## C1 N1 Zr2 (P3m1, trigonal)
PBEsol results
remark: doubtful: it includes the strain energy of another functional's geometry
E_f: -1.48 eV atom⁻¹

## S4 Sn1 Zr1 (I-4, tetragonal)
r²SCAN+rVV10 results
effective mass of electrons: 0.65 m0